Q: What does rVV10 give for C2N2O6S2 (C2/c) (at 1.5 GPa)?
A: The mean electron effective mass is 2.69 electron masses.

Task: estimate the DFT (PBEsol) result for orthorhombic CoAuIn (Imma) (remark: doubtful).
Answer: density of states within about 0.2 eV of the Fermi level 0.915 states/eV per atom

Q: What does r2SCAN meta-GGA give for ZnHg4Se2Te3 (I-4m2) (+1% biaxial strain in the (001) plane)?
A: The volume is 32 Å³ per atom.

Q: What does HSE06 hybrid DFT give for Sr5Bi2OTe (P4/mmm) (on the lattice of Sr5Bi2OSe)?
A: The bulk modulus is 45 GPa.

Task: estimate the vdW-DF2 result for rhombohedral Ba2BiSbO6 (R-3) (-1% (0001) biaxial strain).
Answer: calculated band gap 1.7 eV

Task: estimate the PET-OMat-S (machine-learned potential) result for hexagonal Mn2P (P6_3/mmc) (remark: without LO-TO splitting).
Answer: highest zone-center phonon frequency 414 cm⁻¹

Q: What does HSE06 hybrid DFT give for rhombohedral CaSiF6 (R-3) (+2% uniaxial deformation along [0001], cell otherwise fixed)?
A: The onset of strong absorption (10 per μm) is 10.94 eV, the reflectance at 589 nm is 1.650 %, the refractive index at 589 nm is 1.295, the extinction coefficient at 589 nm is 0.000, the refractive index at 193 nm is 1.331 and the extinction coefficient at 193 nm is 0.000.

Task: estimate the HSE06 hybrid DFT result for rhombohedral Al6MoO12 (R-3).
Answer: calculated band gap 3.9 eV